DFT results

| formula | symmetry | case | method | remark | result |
|---|---|---|---|---|---|
| Cu<sub>2</sub>SiS<sub>3</sub> | #36 | +2% strain along the [100] axis, no transverse cell relaxation | DFT (LDA) | - | strain energy 3.278 meV atom⁻¹; tension-positive uniaxial stress 3.116 GPa |
| ordered HgSi<sub>0.25</sub>Ge<sub>0.75</sub>Te | #156 | (0001) in-plane biaxial strain of -2.25%, no out-of-plane cell relaxation | r2SCAN+SOC | doubtful | strain energy 3.328 meV atom⁻¹ |
| Ga<sub>3</sub>AlNAs<sub>3</sub> | #25 | - | AM05 | - | calculated band gap 0.00 eV |
| ZrPdNiSi<sub>2</sub> | #119 | - | MS-PBEl | - | heat of formation -0.78 eV atom⁻¹ |
| ordered Rb<sub>0.25</sub>K<sub>0.5</sub>Na<sub>0.25</sub>Cl | #10 | - | GW (G0W0 from r2SCAN) | - | calculated band gap 8.04 eV |
| CsH<sub>2</sub>I | #59 | ε<sub>biax</sub> = +0.8% in the (001) plane | DFT (r2SCAN) | - | calculated band gap 4.89 eV |
| RbK2LaCl6 | R3 | +1.5% uniaxial strain along [0001] | DFT (PBEsol) | - | atomic volume 35.4 Å^3/atom |
| SnZnS<sub>2</sub> | #160 | ε<sub>biax</sub> = +0.75% in the (0001) plane | hybrid DFT (HSE06) | - | calculated band gap 1.60 eV |